The (O<sub>i</sub> + O<sub>i</sub>) complex in α-Al<sub>2</sub>O<sub>3</sub> (charge -1, spin 1/2, about C1 symmetry, nucleus: Al with 7 O at 1.89 to 2.17 Å, 1.91 Å from the atom with the most spin) was studied in DD-PBE0 on HSE06 geometries (remark: this charge is never the stable one; the isotropic part lacks core polarization), where its ²⁷Al isotropic hyperfine coupling constant equals -44.6 MHz and its ²⁷Al anisotropic hyperfine constant b (A∥ = a + 2b) equals 0.96 MHz. Within DD-PBE0 on HSE06 geometries, As<sub>Al</sub> in wurtzite AlN (charge -1, spin 1/2, about Cs symmetry, nucleus: Al with 4 N at 1.88 to 1.90 Å, 5.07 Å from the atom with the most spin, mean of 2 alike) (remark: this charge is never the stable one; the isotropic part lacks core polarization) is found to have a ²⁷Al isotropic hyperfine coupling constant of 10.3 MHz and a ²⁷Al anisotropic hyperfine constant b (A∥ = a + 2b) of 0.79 MHz.